DFT results

According to r2SCAN+rVV10 on rev-vdW-DF2 geometries, an ordered monolayer of the amine C12H27N (R-NH2 → RNH2*, R = dodecyl) on bare Mo(110) substrate (3.58 molecules per nm², 1 per cell) (remark: not checked against measurements) has a reaction energy per molecule (from the uncoated surface and the gas, negative if favourable) of -2.17 eV and a work function of the uncoated surface of 4.76 eV.